Computed values

Y2ScAu3O6 (C2/m) was studied in PBEsol, where its lowest optical phonon at the zone centre (negative if imaginary) equals -54.15 cm⁻¹, its mean electronic relative permittivity equals 6.305 and its long-wavelength refractive index (mean over directions) equals 2.511.
Within PBEsol, Ge4SnSSe4 (R3m) (+2.25% uniaxial strain along [1-100]) is found to have a lowest optical phonon at the zone centre (negative if imaginary) of 48.96 cm⁻¹.
Within HSE06, ordered HfGe0.25Sn0.75 (P-43m) is found to have a lowest optical phonon at the zone centre (negative if imaginary) of 12.30 cm⁻¹.
NbVB8 (C2/m) was studied in PBEsol, where its lowest optical phonon at the zone centre (negative if imaginary) equals 233.9 cm⁻¹.
Within PET-OMat-S (machine-learned potential), Mg2PH (R-3m) (remark: doubtful: it relaxed to a cell whose proportions differ from the given one's by over 8%) is found to have a lowest optical phonon at the zone centre (negative if imaginary) of -280.7 cm⁻¹.
ordered Mg0.5Hg0.5O (P63/mmc) was studied in PET-OMAD-S (machine-learned potential), where its lowest optical phonon at the zone centre (negative if imaginary) equals -41.42 cm⁻¹.
Within r2SCAN, YZr3 (P4/mmm) is found to have a lowest optical phonon at the zone centre (negative if imaginary) of 68.60 cm⁻¹, a resistivity from phonons at 300 K (in the basal plane) of 61.82 μΩ cm, a resistivity from phonons at 300 K (along c) of 69.36 μΩ cm, an electron-phonon coupling constant λ of 0.761 and an electrons' mean free path at 300 K of 2.313 nm.
Au6Bi3Te2Se (Cm) (on the lattice of Au6Sb3Te2Se) was studied in PBEsol, where its lowest optical phonon at the zone centre (negative if imaginary) equals 34.89 cm⁻¹.
CaTlO6I (P312) (on the lattice of BaTlO6I) was studied in r²SCAN+D3(BJ)-ATM, where its lowest optical phonon at the zone centre (negative if imaginary) equals 18.09 cm⁻¹, its mean electronic relative permittivity equals 3.524 and its long-wavelength refractive index (mean over directions) equals 1.877.
Within HSE06, InGa2AlAs4 (I-42m) is found to have a lowest optical phonon at the zone centre (negative if imaginary) of 74.05 cm⁻¹.
Al2B3N5 (R3m) was studied in PBEsol, where its lowest optical phonon at the zone centre (negative if imaginary) equals 136.3 cm⁻¹, its mean lattice thermal conductivity at 300 K equals 83.48 W/(m K), its lattice thermal conductivity across the c axis at 300 K equals 104.2 W/(m K) and its mean lattice thermal conductivity at 300 K with a single isotope of each element equals 86.94 W/(m K).
Ca3ZnO4 (Cmmm) (-2.4% uniaxial strain along [001], other dimensions held) was studied in PBEsol, where its lowest optical phonon at the zone centre (negative if imaginary) equals -48.93 cm⁻¹, its mean electronic relative permittivity equals 4.243 and its long-wavelength refractive index (mean over directions) equals 2.060.
Within LDA, 2H-silver is found to have a lowest optical phonon at the zone centre (negative if imaginary) of 71.11 cm⁻¹.
Hf4In2CO (P-3m1) was studied in PET-OMat-S (machine-learned potential), where its lowest optical phonon at the zone centre (negative if imaginary) equals 43.57 cm⁻¹.
B3AlP3Sb (Cm) was studied in PBEsol, where its lowest optical phonon at the zone centre (negative if imaginary) equals 97.19 cm⁻¹.
cubic rhenium trioxide (Pm-3m) was studied in SOGGA, where its lowest optical phonon at the zone centre (negative if imaginary) equals 366.4 cm⁻¹.